- monoclinic O₂Zr (No. 14), zirconium-site manganese (MnZr), charge -2, spin 5/2, about C1 symmetry, nucleus: O with 3 Zr at 2.10 to 2.19 Å and 1 Mn at 2.45 Å, 2.45 Å from the atom with the most spin: DFT-HSE06 ¹⁷O HFC principal value Aii (lowest in magnitude) -3.58 MHz, principal component of A(¹⁷O) with the second-largest magnitude -3.73 MHz, ¹⁷O A-tensor eigenvalue of largest magnitude -6.81 MHz, A_iso^core(¹⁷O) 0.47 MHz
- hexagonal GeO₂, fluorine–yttrium defect pair (FO–YGe), charge -1, spin 1/2, about C1 symmetry, nucleus: O with 1 Ge at 1.69 Å and 1 Y at 2.09 Å, 3.38 Å from the atom with the most spin: DFT-HSE06 (remark: this charge is never the stable one) ¹⁷O HFC principal value Aii (lowest in magnitude) -14.8 MHz, principal component of A(¹⁷O) with the second-largest magnitude -15.3 MHz, ¹⁷O A-tensor eigenvalue of largest magnitude -18.8 MHz, A_iso^core(¹⁷O) 0.62 MHz
- m-HfO₂, barium–titanium defect pair (BaHf–TiHf), charge -1, spin 1/2, about C1 symmetry, nucleus: O with 3 Hf at 2.05 to 2.11 Å, 2.59 Å from the atom with the most spin: DFT-HSE06 (remark: this charge is never the stable one) ¹⁷O HFC principal value Aii (lowest in magnitude) -3.52 MHz, principal component of A(¹⁷O) with the second-largest magnitude -3.69 MHz, ¹⁷O A-tensor eigenvalue of largest magnitude -18.4 MHz, A_iso^core(¹⁷O) 3.88 MHz
- hexagonal La₂O₃ (No. 164), hafnium–zirconium defect pair (HfLa–ZrLa), charge +1, spin 1/2, about Cs symmetry, nucleus: O with 1 Zr at 2.05 Å and 3 La at 2.44 to 2.80 Å, part of the defect, 2.05 Å from the atom with the most spin: DFT-HSE06 (remark: this charge is never the stable one) ¹⁷O HFC principal value Aii (lowest in magnitude) -9.32 MHz, principal component of A(¹⁷O) with the second-largest magnitude -9.34 MHz, ¹⁷O A-tensor eigenvalue of largest magnitude -13.6 MHz, A_iso^core(¹⁷O) 0.67 MHz
- alpha-Al₂O₃ (No. 167), gallium–vacancy defect pair (GaAl–VAl), charge -1, spin 1, about C1 symmetry, nucleus: O with 4 Al at 1.86 to 2.01 Å, 2.5 Å from the atom with the most spin: DFT-HSE06 ¹⁷O HFC principal value Aii (lowest in magnitude) 0.76 MHz, principal component of A(¹⁷O) with the second-largest magnitude 0.91 MHz, ¹⁷O A-tensor eigenvalue of largest magnitude -25.8 MHz, A_iso^core(¹⁷O) 7.37 MHz
- rutile SnO2 (P42/mnm), F on O's site next to N on O's site, charge +1, spin 1/2, about C2v symmetry, nucleus: O with 3 Sn at 2.07 Å, 2.94 Å from the atom with the most spin, mean of 4 alike: DFT-HSE06 ¹⁷O HFC principal value Aii (lowest in magnitude) 1.21 MHz, principal component of A(¹⁷O) with the second-largest magnitude 1.54 MHz, ¹⁷O A-tensor eigenvalue of largest magnitude -3.29 MHz, A_iso^core(¹⁷O) 0.88 MHz
- HfSiO4 (I41/amd), Al on Si's site next to Si on Hf's site, charge -2, spin 1/2, about C1 symmetry, nucleus: O with 1 Si at 1.67 Å, 1 Al at 1.75 Å and 1 Hf at 2.22 Å, 1.67 Å from the atom with the most spin: DFT-HSE06 ¹⁷O HFC principal value Aii (lowest in magnitude) -47.6 MHz, principal component of A(¹⁷O) with the second-largest magnitude -48.2 MHz, ¹⁷O A-tensor eigenvalue of largest magnitude -73.9 MHz, A_iso^core(¹⁷O) 5.90 MHz
- α-quartz O₂Si (No. 154), hafnium–zirconium defect pair (HfSi–ZrSi), charge -1, spin 1/2, about C1 symmetry, nucleus: O with 1 Hf at 1.92 Å and 1 Zr at 1.98 Å, 1.98 Å from the atom with the most spin: DFT-HSE06 (remark: a lower, rearranged state exists) ¹⁷O HFC principal value Aii (lowest in magnitude) 5.76 MHz, principal component of A(¹⁷O) with the second-largest magnitude 7.59 MHz, ¹⁷O A-tensor eigenvalue of largest magnitude -23.5 MHz, A_iso^core(¹⁷O) 5.44 MHz
- ordered Hf₀.₅Zr₀.₅O₂ (No. 7), scandium–yttrium defect pair (ScHf–YHf), polar orthorhombic phase, Hf and Zr in alternate (001) planes, charge -1, spin 1/2, about C1 symmetry, nucleus: O with 1 Sc at 2.05 Å, 1 Zr at 2.14 Å, 1 O at 2.33 Å and 1 Y at 2.43 Å, with the most spin: DFT-HSE06 (remark: this charge is never the stable one) ¹⁷O HFC principal value Aii (lowest in magnitude) 35.2 MHz, principal component of A(¹⁷O) with the second-largest magnitude 36.3 MHz, ¹⁷O A-tensor eigenvalue of largest magnitude -223 MHz, A_iso^core(¹⁷O) 74.2 MHz
- monoclinic Ga₂O₃, calcium–chlorine defect pair (CaGa–ClO), charge +1, spin 1/2, on the O site with 3 Ga at a mean 1.91 Å and the Ga site with 6 O at a mean 2.00 Å, about C1 symmetry, nucleus: O with 2 Ga at 1.91 to 2.07 Å and 1 Ca at 2.36 Å, with the most spin: DFT-HSE06 ¹⁷O HFC principal value Aii (lowest in magnitude) 75.1 MHz, principal component of A(¹⁷O) with the second-largest magnitude 78.1 MHz, ¹⁷O A-tensor eigenvalue of largest magnitude -309 MHz, A_iso^core(¹⁷O) 109 MHz
- GaInO₄Zn (No. 10), lithium–lithium defect pair (LiZn–LiZn), Ga and Zn ordered in rows, charge -1, spin 1/2, about Cs symmetry, nucleus: O with 2 Ga at 1.86 to 2.12 Å and 2 Zn at 2.03 Å, 2.67 Å from the atom with the most spin: DFT-HSE06 ¹⁷O HFC principal value Aii (lowest in magnitude) 2.16 MHz, principal component of A(¹⁷O) with the second-largest magnitude 2.39 MHz, ¹⁷O A-tensor eigenvalue of largest magnitude -20.9 MHz, A_iso^core(¹⁷O) 6.22 MHz
- cubic O₃Y₂, zirconium–vacancy defect pair (ZrY–VO), charge 0, spin 1/2, on the Y site with 6 O at a mean 2.28 Å, about C1 symmetry, nucleus: O with 1 Zr at 2.14 Å and 3 Y at 2.24 to 2.30 Å, 2.14 Å from the atom with the most spin: DFT-HSE06 ¹⁷O HFC principal value Aii (lowest in magnitude) -0.03 MHz, principal component of A(¹⁷O) with the second-largest magnitude -0.70 MHz, ¹⁷O A-tensor eigenvalue of largest magnitude -11.7 MHz, A_iso^core(¹⁷O) 1.99 MHz
- MgO (No. 225), nitrogen–vacancy defect pair (NO–VMg), charge 0, spin 1/2, about Cs symmetry, nucleus: O with 5 Mg at 1.99 to 2.06 Å, 2.99 Å from the atom with the most spin: DFT-HSE06 (remark: this charge is never the stable one) ¹⁷O HFC principal value Aii (lowest in magnitude) -4.48 MHz, principal component of A(¹⁷O) with the second-largest magnitude -4.51 MHz, ¹⁷O A-tensor eigenvalue of largest magnitude -16.1 MHz, A_iso^core(¹⁷O) 2.97 MHz
- anatase O₂Ti (No. 141), titanium-site manganese (MnTi), charge 0, spin 3/2, about D2d symmetry, nucleus: O with 1 Mn at 1.89 Å and 2 Ti at 1.94 to 1.95 Å, 1.89 Å from the atom with the most spin, mean of 2 alike: DFT-HSE06 ¹⁷O HFC principal value Aii (lowest in magnitude) -0.49 MHz, principal component of A(¹⁷O) with the second-largest magnitude -6.33 MHz, ¹⁷O A-tensor eigenvalue of largest magnitude 7.16 MHz, A_iso^core(¹⁷O) -0.27 MHz
- bixbyite In₂O₃, gallium–magnesium defect pair (GaIn–MgIn), charge 0, spin 1/2, on the In site with 6 O at a mean 2.18 Å and the In site with 6 O at a mean 2.19 Å, about C1 symmetry, nucleus: O with 1 Ga at 2.15 Å, 1 Mg at 2.15 Å and 1 In at 2.33 Å, with the most spin: DFT-HSE06 (remark: a lower, rearranged state exists) ¹⁷O HFC principal value Aii (lowest in magnitude) 64.5 MHz, principal component of A(¹⁷O) with the second-largest magnitude 67.1 MHz, ¹⁷O A-tensor eigenvalue of largest magnitude -279 MHz, A_iso^core(¹⁷O) 99.9 MHz
- Si2N2O (Cmc21), N on O's site next to O on N's site, charge -1, spin 1/2, about C1 symmetry, nucleus: O with 2 Si at 1.62 to 1.67 Å, part of the defect, 2.87 Å from the atom with the most spin: DFT-HSE06 (remark: this charge is never the stable one) ¹⁷O HFC principal value Aii (lowest in magnitude) -0.07 MHz, principal component of A(¹⁷O) with the second-largest magnitude 0.41 MHz, ¹⁷O A-tensor eigenvalue of largest magnitude 0.41 MHz, A_iso^core(¹⁷O) -0.03 MHz
- B4 OZn, zinc-site manganese (MnZn), charge 0, spin 5/2, about C3v symmetry, nucleus: O with 3 Zn at 1.96 to 1.97 Å and 1 Mn at 2.04 Å, 2.04 Å from the atom with the most spin: DFT-HSE06 ¹⁷O HFC principal value Aii (lowest in magnitude) -6.01 MHz, principal component of A(¹⁷O) with the second-largest magnitude -6.01 MHz, ¹⁷O A-tensor eigenvalue of largest magnitude -7.86 MHz, A_iso^core(¹⁷O) 1.22 MHz